Crystal & System & Method & Remark & Result \\
\hline
adsorbate-free NiAl(110) & ordered monolayer of the phosphonic acid C18H39O3P (R-PO(OH)2 → RPO3* + H2, R = octadecyl) & BEEF-vdW on rev-vdW-DF2 geometries & not checked against measurements; a small difference, which magnifies errors; at one density or more, the molecules pull a cation off the surface, and may etch it & reaction energy per added molecule (on going from 3.46 to 4.33 per nm², negative if favourable) -0.4 eV \\
Si(111), with one OH on each top Si atom & ordered monolayer of the silanetriol C18H40O3Si (O-H* + R-Si(OH)3 → O-Si(OH)2R* + H2O, R = octadecyl) & rev-vdW-DF2 & not checked against measurements; the silanes aren't cross-linked; a small difference, which magnifies errors & reaction energy per added molecule (on going from 3.13 to 3.91 per nm², negative if favourable) -1.4 eV \\
bare monoclinic ZrO2(-111) & ordered monolayer of the thiol C12H23F3S (R-SH → RS* + H*, R = 12,12,12-trifluorododecyl, H* on a surface anion) & optB88-vdW on rev-vdW-DF2 geometries & not checked against measurements; a small difference, which magnifies errors; at one density or more, protons moved, so the layer isn't quite the equation's product & reaction energy per added molecule (on going from 2.25 to 4.51 per nm², negative if favourable) -1.7 eV \\
clean rutile SnO$_{2}$(110) & ordered monolayer of the amine C8H19N (R-NH2 → RNH2*, R = octyl) & rev-vdW-DF2 & not checked against measurements; sensitive to the slab's thickness; a small difference, which magnifies errors; at one density or more, not every molecule is bonded to the surface & reaction energy per added molecule (on going from 3.11 to 4.66 per nm², negative if favourable) -0.9 eV \\